Simulation summary

Compound & Space group & Case & Theory & Result & measured \\
\hline
monoclinic PaOI$_{3}$ & No. 12 & (40-1) face & r2SCAN+rVV10 & surface energy γ 0.13 J m-2 & - \\
rhombohedral Zn$_{2}$PbGeO$_{6}$ & No. 146 & - & r²SCAN & net spin moment 0.00 Bohr magnetons per atom & - \\
monoclinic SnWO$_{4}$ (tin(II) tungstate) & No. 14 & (100) face & r²SCAN & energy of adsorption of H$_{2}$O -0.66 eV & - \\
LiCaLaWO6 & P-1 & - & HSE & calculated band-gap energy 4.72 eV & - \\
triclinic Ti$_{8}$La$_{7}$Sb$_{8}$AsO$_{48}$ & No. 1 & - & HSE & E$_{f}$ -2.58 eV atom⁻¹ & - \\
rhombohedral Zn$_{3}$TeO$_{6}$ (trizinc tellurate) & No. 148 & - & r2SCAN+rVV10 & ρ$_{calc}$ 6.29 g/cm³; cohesive energy 3.95 eV atom⁻¹ & - \\
rhombohedral RhNi$_{3}$Te$_{8}$ & No. 148 & (10-11) face & r²SCAN & workfunction 4.81 eV & - \\
orthorhombic GaFeCdCaO$_{5}$ & No. 19 & - & r²SCAN & OER overpotential 0.51 V; Gibbs free energy change for converting adsorbed OH to adsorbed O 1.74 eV; ΔG_OH* 0.13 eV; absolute deviation of ΔG_O − ΔG_OH from 1.6 eV 0.14 eV & - \\
hexagonal CaSb$_{2}$O$_{6}$ (calcium metaantimonate) & No. 193 & - & r²SCAN & bulk modulus B$_{0}$ 110 GPa & - \\
rhombohedral V$_{4}$HfPa$_{4}$Si$_{3}$O$_{28}$ & No. 146 & - & r²SCAN & ρ$_{calc}$ 4.07 g/cm³; decomposition energy ΔE$_{d}$ (compound minus competing phases) 60 meV atom⁻¹; cohesive energy 6.74 eV atom⁻¹ & - \\
trigonal ZrO$_{2}$ (zirconium(IV) oxide) & No. 164 & - & r2SCAN+rVV10 & ρ$_{calc}$ 4.87 g/cm³; decomposition energy ΔE$_{d}$ (compound minus competing phases) 314 meV atom⁻¹; cohesive energy 7.38 eV atom⁻¹ & ZrO2 (phase not stated): density 5.75 g/cm³ (ceramic, listed as bulk density), cohesive energy 7.573 eV per atom (heats of formation) \\
trigonal Hg$_{4}$Sc$_{7}$B$_{12}$ & No. 164 & - & r²SCAN & Wulff-averaged surface energy 0.75 J m-2; proportion of the equilibrium particle surface occupied by the dominant facet type 73 %; Wulff shape flatness 5.49; elongation of the equilibrium crystal shape 1; E$_{f}$ of a 5 nm nanoparticle -0.605 eV atom⁻¹ & - \\